Simulation summary

wadsleyite (Mg2SiO4), Nb replacing Si (Nb_Si), 1 out of 4; CAM-B3LYP (remark: doubtful); theoretical widest gap near the Fermi level: 5.552 eV [expt.: undoped Mg2SiO4 (forsterite, Pnma): band gap = 8.8 eV (298 K, approximate value)]
Nb2RuAl3 (space group P63/mmc); DFT (r2SCAN); density: 6.589 g/cm³; mean distance to the nearest neighbour: 2.622 Å; lattice constant a: 5.177 Å; lattice constant c: 7.989 Å; mean distance from Ru to its 6 nearest neighbours: 2.505 Å
AuGaS2 (space group Cc), Ge replacing Ga (Ge_Ga), 1 out of 8; B3LYP; theoretical widest gap near the Fermi level: 1.087 eV; theoretical gap between filled and empty levels: 1.087 eV; net spin moment of the cell: 1 μB; largest spin moment on one atom: 0.179 μB
CdHgZn2S3Se (space group Cm); vdW-DF-cx; hole mass (harmonic mean over directions): 0.266 m_e; energy of mixing from Hg2Zn2S3Se and Cd2Zn2S3Se in the Cm structure: -0.454 meV/atom
Ta2WMn (space group Pmma); BEEF-vdW; density of states within about 0.4 eV of the Fermi level: 0.584 states/eV per atom
Co2AlSi2 (space group P-3m1), Cu replacing Co (Cu_Co), 1 out of 12; hybrid DFT (HSE06); density of states within about 0.4 eV of the Fermi level: 0.191 states/eV per atom
Sr5Ga5Bi (space group P-6m2), In substituting for Bi, 1 in 4; DFT (r2SCAN); substitution energy: 1.14 eV
LiPoO2Br (space group P21/m); DFT (PBEsol); volume: 18.5 Å³/atom
Cs2BaI4 (010) surface (space group C2/m), 5.1 Å thin film; SG4 (remark: doubtful: it includes the strain energy of another functional's geometry); surface energy: 0.09 J/m2
Cs2TcBr6 (space group Fm-3m); r2SCAN+SOC (remark: doubtful: it includes the strain energy of another functional's geometry); formation energy: -1.32 eV/atom
Au4Cu (space group I4/mmm), neutral Au-on-Cu antisite defect (Au_Cu), 25-atom supercell; hybrid DFT (HSE06) (remark: doubtful); density of states within about 0.4 eV of the Fermi level: 0.211 states/eV per atom
ZrB12 (001) surface (space group Fm-3m), 7.4 Å thin film; optB88-vdW; density of states within about 0.2 eV of the Fermi level: 0.244 states/eV per atom